DFT results

[r2SCAN] strontium beryllium silicide SrBeSi (space group P6_3/mmc), (0001) face: surface energy per unit area = 1.2 J/m²